Within HSE06 ΔSCF on r²SCAN+rVV10 geometries, an N atom (in C2H6N; bonded to 2 C, and to 2 La of the surface) of the adsorbed product of the step SiMe3(NMe2) → SiMe3* + NMe2* on adsorbate-free hexagonal La2O3(0001) (0.83 nm⁻² coverage) (remark: not checked against measurements; the product may have lower forms; a little less sure, as it converged slowly) is found to have a core-level N 1s binding-energy shift (relative to N bonded to 2 C and Si in gaseous SiMe3(NMe2)) of -2.12 eV.
One H2 molecule in organosilicate glass (SiCOH) with two methyl groups to three Si (modelled as Si27C18O45H54) was studied in r²SCAN on r²SCAN+rVV10 geometries (remark: not checked against measurements; the glass is a bond-switching model), where its solution energy at the lowest site (from the free gas, negative if bound, median over 5 cells) equals -0.03 eV.
the surface dissociation step AlClI2* + * → AlI2* + Cl* on Al/Rh-terminated RhAl(110) was studied in harmonic transition-state theory on optB88-vdW//rev-vdW-DF2 (remark: the same calculation in rev-vdW-DF2 missed its lab check on barriers; a pose with a barely broken bond is lower; the saddle has no imaginary mode on a rigid slab), where its log10 of the forward rate constant in s⁻¹ (200 °C) equals 10.8, its log10 of the forward rate constant in s⁻¹ (300 °C) equals 11.0, its log10 of the forward rate constant in s⁻¹ (400 °C) equals 11.2 and its log10 of the backward rate constant in s⁻¹ (300 °C, per site at unit coverages) equals 11.9.
The reaction H* + H* → H2(g) (recombinative desorption) at an adatom and the nearest rest atom (Ge-H and Ge-H) on otherwise clean 2×2 adatom reconstruction of Ge(111) (1.66 nm² slab cell) was studied in r²SCAN+rVV10 (remark: other bonds change too), where its zero-point correction to the activation barrier equals -0.06 eV and its zero-point correction to the reaction energy (to the separated products) equals -0.12 eV.
Within rev-vdW-DF2, the ring-opening step cyclo[C(C)CCHCHCH]* → CHCHCHC(C)C* on Ni/Si-terminated NiSi(111) is found to have a C-C distance in the transition state (breaking bond) of 2.22 Å, a magnitude of the transition state's imaginary frequency (rigid slab) of 338 cm-1, a net Bader charge on the adsorbate in the transition state of -3.17 e and a zero-point correction to the forward barrier of -0.10 eV.
MoCl5 adsorbed on a full inhibitor layer of (dimethylamino)trimethylsilane (bound by SiMe3(NMe2) → SiC5H14N* + ½ H2; 2.0 per nm²) on bare W(110) (1.48 nm² cell) was studied in transition-state theory on r²SCAN+rVV10 (remark: not checked against measurements; the inhibitors move aside, over an unknown barrier; with estimated vibrations), where its Arrhenius activation energy of molecular desorption (400 °C) equals 5.75 eV, its log10 of the prefactor of molecular desorption in s⁻¹ (400 °C) equals 18.7, its log10 of the rate constant of molecular desorption in s⁻¹ (250 °C) equals -36.8, its log10 of the rate constant of molecular desorption in s⁻¹ (400 °C) equals -24.4 and its log10 of the rate constant of molecular desorption in s⁻¹ (550 °C) equals -16.6.
The reaction O-H* + MoOF4 → O-MoOF3* + HF at a full inhibitor layer of (dimethylamino)trimethylsilane (bound by SiMe3(NMe2) + H* → SiC3H9* + C2H7N; 2.8 per nm²), less one molecule per cell, on a-SiO2 (4.1 OH/nm²) (lateral cell area: 1.45 nm²) was studied in r²SCAN+rVV10 (remark: not checked against measurements; one patch of a glass that a learned potential made; the slab has a lower form), where its transition-state energy (relative to the separated reactants) equals 0.16 eV, its activation barrier (from the adsorbed state) equals 1.00 eV, its shift of the transition-state energy by the inhibitor (inhibited less uninhibited surface, each at its best site) equals 0.75 eV, its reaction energy (from the separated reactants to the adsorbed products) equals -0.63 eV and its reaction energy (from the separated reactants to the separated products) equals 0.15 eV.
HfCl4 adsorbed on fluorinated monoclinic ZrO2(001), with 7.5 bridging F per nm² (coverage 0.93 per nm², intact) was studied in rev-vdW-DF2//r²SCAN+rVV10 (remark: not checked against measurements), where its adsorption energy (negative if bound) equals -1.97 eV.
Within ωB97M-V//ωB97X-D3(BJ), the InO + I⁺ + 2e⁻ channel in the electron ionization of gas-phase InOI (remark: not checked against measurements) is found to have a thermochemical threshold energy at 0 K of 12.31 eV.
I adatom overlayer on Rh(111) (simulation cell of 1.01 nm² in the surface plane) was studied in rev-vdW-DF2, where its work function (4.0 per nm²) equals 4.45 eV, its mean Bader charge per adsorbate (4.0 per nm²) equals -0.05 e, its work function (5.0 per nm²) equals 4.50 eV, its mean Bader charge per adsorbate (5.0 per nm²) equals -0.07 e, its work function (6.0 per nm²) equals 4.68 eV and its mean Bader charge per adsorbate (6.0 per nm²) equals -0.07 e.
Within B2GP-PLYP-D3(BJ)//ωB97X-D3(BJ), the vapor-phase elimination of atomic Cl from CFCl2I to give CFClI (remark: not checked against measurements) is found to have a bond dissociation energy at 0 K of 3.06 eV.
An interstitial W atom in c-boron nitride (atoms exchanged with reservoirs of the pure elements) was studied in r²SCAN with HSE06 band edges (remark: a lower state may be missing; not converged with the cell's size; not checked against measurements), where its formation energy with Fermi level in mid gap equals 19.52 eV and its most stable charge with Fermi level in mid gap equals 0.00 e.
Within HISS, a Si dangling bond (backed by three Si, a centre of the Pb family) near the interface of HfO2/SiO2 on Si(110) (0.8 Å into the Si from interface 1, the upper (110) face of Si against SiO2, Fermi level at the VBM of Si, against H2 molecules) (remark: one site in one model; not checked against measurements) is found to have a formation energy from the H-passivated site (charge +1) of 0.97 eV, a formation energy from the H-passivated site (charge 0) of 1.21 eV and a formation energy from the H-passivated site (charge -1) of 2.44 eV.
Within r²SCAN + Boltzmann transport with electron-phonon scattering, epsilon-hafnium(II) hydride (No. 139) (remark: this method missed its lab check) is found to have a phonon-limited resistivity at 295 K (along a) of 13.0 μΩ cm, a phonon-limited resistivity at 295 K (along c) of 13.3 μΩ cm, a phonon-limited resistivity at 295 K (from the conductivity's mean over directions) of 13.1 μΩ cm and an electron mean free path at 295 K, as ρλ over the phonon-limited resistivity of 14.2 nm.
The etch step *PtCl2 + *Cl → PtCl3(g) (the Pt is an adatom, and takes Cl from the terrace) on Pt(111) with 5.6 Cl per nm² on its terrace (1.07 nm² cell) was studied in r²SCAN+rVV10 (remark: not checked against measurements; its electronic state is in doubt; the open-shell product is less sure), where its reaction energy (to the separated products) equals 4.00 eV, its desorption energy of the gaseous product equals 4.02 eV and its desorption energy of the gaseous product (from its lowest adsorbed form found) equals 4.23 eV.
Within r²SCAN+rVV10, wurtzite AlN with Mg on 12.5% of the cation sites and Ti on 12.5% of the cation sites (stress-free, one quasi-random Al36Mg6Ti6N48 cell) is found to have an effective coordination number of Al of 3.9, a mean bond length of Al of 1.892 Å, an effective coordination number of Ti of 3.9, a mean bond length of Ti of 1.922 Å, an effective coordination number of Mg of 3.9 and a mean bond length of Mg of 2.044 Å.